scalar-relativistic CCSD(T) run on single gas-phase pair of neutral N and Cu atoms, lowest state found, E(AB) − E(A) − E(B) (remark: not checked against measurements) finished: interaction potential at an internuclear distance of 0.9 Å = 40.77 eV, interaction potential at an internuclear distance of 1 Å = 24.24 eV, interaction potential at an internuclear distance of 1.1 Å = 13.67 eV, interaction potential at an internuclear distance of 1.2 Å = 7.099 eV, interaction potential at an internuclear distance of 1.3 Å = 3.082 eV, interaction potential at an internuclear distance of 1.4 Å = 0.723 eV
scalar-relativistic PBE0 run on single gas-phase pair of neutral Be and Au atoms, lowest state found, E(AB) − E(A) − E(B) (remark: not checked against measurements) finished: interaction potential at an internuclear distance of 1.6 Å = -0.107 eV, interaction potential at an internuclear distance of 1.8 Å = -1.847 eV
scalar-relativistic ωB97M-V run on single gas-phase pair of neutral Cl and Ta atoms, lowest state found, E(AB) − E(A) − E(B) (remark: not checked against measurements; lacks spin-orbit coupling, which matters here) finished: interaction potential at an internuclear distance of 1.6 Å = 5.670 eV, interaction potential at an internuclear distance of 1.8 Å = -1.004 eV, interaction potential at an internuclear distance of 2 Å = -3.597 eV
scalar-relativistic Hartree-Fock run on single gas-phase pair of neutral Ta and Au atoms, lowest state found, E(AB) − E(A) − E(B) (remark: not checked against measurements; lacks spin-orbit coupling, which matters here) finished: interaction potential at an internuclear distance of 1.8 Å = 8.900 eV, interaction potential at an internuclear distance of 2 Å = 3.112 eV, interaction potential at an internuclear distance of 2.2 Å = 0.437 eV
scalar-relativistic CCSD(T) run on single gas-phase pair of neutral Mo and La atoms, lowest state found, E(AB) − E(A) − E(B) (remark: not checked against measurements) finished: interaction potential at an internuclear distance of 1.5 Å = 24.54 eV, interaction potential at an internuclear distance of 1.6 Å = 13.73 eV, interaction potential at an internuclear distance of 1.8 Å = 2.610 eV, interaction potential at an internuclear distance of 2 Å = -1.194 eV
scalar-relativistic ωB97M-V run on single gas-phase pair of neutral He and Mn atoms, lowest state found, E(AB) − E(A) − E(B) (remark: not checked against measurements) finished: interaction potential at an internuclear distance of 0.6 Å = 73.39 eV, interaction potential at an internuclear distance of 0.7 Å = 45.84 eV, interaction potential at an internuclear distance of 0.8 Å = 29.33 eV, interaction potential at an internuclear distance of 0.9 Å = 18.89 eV, interaction potential at an internuclear distance of 1 Å = 12.38 eV, interaction potential at an internuclear distance of 1.1 Å = 8.389 eV
scalar-relativistic PBE0 run on single gas-phase pair of neutral O and P atoms, lowest state found, E(AB) − E(A) − E(B) (remark: not checked against measurements) finished: interaction potential at an internuclear distance of 0.1 Å = 9043.0 eV, interaction potential at an internuclear distance of 0.125 Å = 6353.4 eV, interaction potential at an internuclear distance of 0.15 Å = 4702.0 eV, interaction potential at an internuclear distance of 0.2 Å = 2832.2 eV, interaction potential at an internuclear distance of 0.25 Å = 1815.6 eV, interaction potential at an internuclear distance of 0.3 Å = 1205.3 eV
scalar-relativistic r²SCAN run on single gas-phase pair of neutral Fe and Hg atoms, lowest state found, E(AB) − E(A) − E(B) (remark: not checked against measurements) finished: interaction potential at an internuclear distance of 2.4 Å = -0.080 eV, interaction potential at an internuclear distance of 2.6 Å = -0.238 eV
scalar-relativistic ωB97M-V run on single gas-phase pair of neutral Rb and Sr atoms, lowest state found, E(AB) − E(A) − E(B) (remark: not checked against measurements) finished: interaction potential at an internuclear distance of 0.3 Å = 8916.0 eV, interaction potential at an internuclear distance of 0.35 Å = 5986.3 eV, interaction potential at an internuclear distance of 0.4 Å = 4161.5 eV, interaction potential at an internuclear distance of 0.45 Å = 3024.1 eV, interaction potential at an internuclear distance of 0.5 Å = 2234.8 eV, interaction potential at an internuclear distance of 0.6 Å = 1202.8 eV
scalar-relativistic Hartree-Fock run on single gas-phase pair of neutral Br and W atoms, lowest state found, E(AB) − E(A) − E(B) (remark: not checked against measurements; lacks spin-orbit coupling, which matters here) finished: interaction potential at an internuclear distance of 1.1 Å = 139.5 eV, interaction potential at an internuclear distance of 1.2 Å = 92.55 eV, interaction potential at an internuclear distance of 1.3 Å = 60.96 eV, interaction potential at an internuclear distance of 1.4 Å = 40.06 eV, interaction potential at an internuclear distance of 1.5 Å = 26.12 eV, interaction potential at an internuclear distance of 1.6 Å = 16.56 eV
scalar-relativistic Hartree-Fock run on single gas-phase pair of neutral Pd and Ba atoms, lowest state found, E(AB) − E(A) − E(B) (remark: not checked against measurements) finished: interaction potential at an internuclear distance of 0.8 Å = 710.5 eV, interaction potential at an internuclear distance of 0.9 Å = 450.6 eV, interaction potential at an internuclear distance of 1 Å = 281.5 eV, interaction potential at an internuclear distance of 1.1 Å = 175.6 eV, interaction potential at an internuclear distance of 1.2 Å = 110.3 eV, interaction potential at an internuclear distance of 1.3 Å = 69.92 eV
scalar-relativistic MP2 run on single gas-phase pair of neutral Al and Cu atoms, lowest state found, E(AB) − E(A) − E(B) (remark: not checked against measurements) finished: interaction potential at an internuclear distance of 0.2 Å = 7202.4 eV, interaction potential at an internuclear distance of 0.25 Å = 4579.2 eV, interaction potential at an internuclear distance of 0.3 Å = 2989.3 eV, interaction potential at an internuclear distance of 0.35 Å = 2023.3 eV, interaction potential at an internuclear distance of 0.4 Å = 1412.9 eV, interaction potential at an internuclear distance of 0.45 Å = 1012.3 eV
scalar-relativistic PBE0 run on isolated neutral Ti–Ti diatomic system, lowest state found, E(AB) − E(A) − E(B) (remark: not checked against measurements) finished: interaction potential at an internuclear distance of 1.8 Å = -1.055 eV
scalar-relativistic MP2 run on single gas-phase pair of neutral Ne and P atoms, lowest state found, E(AB) − E(A) − E(B) (remark: not checked against measurements) finished: interaction potential at an internuclear distance of 0.35 Å = 997.3 eV, interaction potential at an internuclear distance of 0.4 Å = 719.4 eV, interaction potential at an internuclear distance of 0.45 Å = 540.4 eV, interaction potential at an internuclear distance of 0.5 Å = 421.1 eV, interaction potential at an internuclear distance of 0.6 Å = 261.3 eV, interaction potential at an internuclear distance of 0.7 Å = 150.1 eV
scalar-relativistic ωB97M-V run on single gas-phase pair of neutral Li and Os atoms, lowest state found, E(AB) − E(A) − E(B) (remark: not checked against measurements) finished: interaction potential at an internuclear distance of 0.4 Å = 710.8 eV, interaction potential at an internuclear distance of 0.45 Å = 508.7 eV, interaction potential at an internuclear distance of 0.5 Å = 370.8 eV, interaction potential at an internuclear distance of 0.6 Å = 207.3 eV
scalar-relativistic CCSD(T) run on single gas-phase pair of neutral B and Kr atoms, lowest state found, E(AB) − E(A) − E(B) (remark: not checked against measurements) finished: interaction potential at an internuclear distance of 2.6 Å = 0.216 eV, interaction potential at an internuclear distance of 2.8 Å = 0.101 eV, interaction potential at an internuclear distance of 3 Å = 0.038 eV
scalar-relativistic Hartree-Fock run on single gas-phase pair of neutral Cr and Ga atoms, lowest state found, E(AB) − E(A) − E(B) (remark: not checked against measurements) finished: interaction potential at an internuclear distance of 0.25 Å = 7999.1 eV, interaction potential at an internuclear distance of 0.3 Å = 5188.7 eV, interaction potential at an internuclear distance of 0.35 Å = 3558.2 eV, interaction potential at an internuclear distance of 0.4 Å = 2510.1 eV, interaction potential at an internuclear distance of 0.45 Å = 1730.7 eV, interaction potential at an internuclear distance of 0.5 Å = 1220.4 eV
scalar-relativistic MP2 run on an isolated pair of neutral Ni and W atoms, lowest electronic state found, relative to the separate atoms (remark: not checked against measurements; lacks spin-orbit coupling, which matters here; far from CCSD(T), as second order isn't enough) finished: interaction potential at an internuclear distance of 1.3 Å = 24.47 eV, interaction potential at an internuclear distance of 1.4 Å = 12.60 eV, interaction potential at an internuclear distance of 1.5 Å = 5.971 eV, interaction potential at an internuclear distance of 1.8 Å = -2.503 eV
scalar-relativistic LDA run on an isolated pair of neutral F and Pt atoms, lowest electronic state found, relative to the separate atoms (remark: not checked against measurements; lacks spin-orbit coupling, which matters here) finished: interaction potential at an internuclear distance of 1.4 Å = 1.482 eV, interaction potential at an internuclear distance of 1.5 Å = -1.972 eV, interaction potential at an internuclear distance of 1.6 Å = -3.783 eV
scalar-relativistic ωB97M-V run on single gas-phase pair of neutral Mo and I atoms, lowest state found, E(AB) − E(A) − E(B) (remark: not checked against measurements) finished: interaction potential at an internuclear distance of 1.4 Å = 55.52 eV, interaction potential at an internuclear distance of 1.5 Å = 36.68 eV, interaction potential at an internuclear distance of 1.6 Å = 23.82 eV, interaction potential at an internuclear distance of 1.8 Å = 9.180 eV, interaction potential at an internuclear distance of 2 Å = 2.134 eV, interaction potential at an internuclear distance of 2.2 Å = -1.125 eV
scalar-relativistic r²SCAN run on single gas-phase pair of neutral Mo and Tc atoms, lowest state found, E(AB) − E(A) − E(B) (remark: not checked against measurements; r2SCAN's free Tc atom has a configuration that isn't the lowest in CCSD(T)) finished: interaction potential at an internuclear distance of 1 Å = 177.3 eV, interaction potential at an internuclear distance of 1.1 Å = 103.9 eV, interaction potential at an internuclear distance of 1.2 Å = 60.30 eV, interaction potential at an internuclear distance of 1.3 Å = 33.80 eV, interaction potential at an internuclear distance of 1.4 Å = 17.63 eV, interaction potential at an internuclear distance of 1.5 Å = 7.933 eV
scalar-relativistic MP2 run on single gas-phase pair of neutral F and K atoms, lowest state found, E(AB) − E(A) − E(B) (remark: not checked against measurements) finished: interaction potential at an internuclear distance of 0.125 Å = 8773.9 eV, interaction potential at an internuclear distance of 0.15 Å = 6460.7 eV, interaction potential at an internuclear distance of 0.2 Å = 3790.7 eV, interaction potential at an internuclear distance of 0.25 Å = 2378.3 eV, interaction potential at an internuclear distance of 0.3 Å = 1581.3 eV, interaction potential at an internuclear distance of 0.35 Å = 1108.9 eV
scalar-relativistic MP2 run on single gas-phase pair of neutral Be and Mg atoms, lowest state found, E(AB) − E(A) − E(B) (remark: not checked against measurements) finished: interaction potential at an internuclear distance of 2.2 Å = 0.996 eV
scalar-relativistic LDA run on single gas-phase pair of neutral Mg and Fe atoms, lowest state found, E(AB) − E(A) − E(B) (remark: not checked against measurements) finished: interaction potential at an internuclear distance of 0.45 Å = 849.4 eV, interaction potential at an internuclear distance of 0.5 Å = 620.5 eV, interaction potential at an internuclear distance of 0.6 Å = 355.6 eV, interaction potential at an internuclear distance of 0.7 Å = 219.6 eV, interaction potential at an internuclear distance of 0.8 Å = 138.8 eV, interaction potential at an internuclear distance of 0.9 Å = 86.35 eV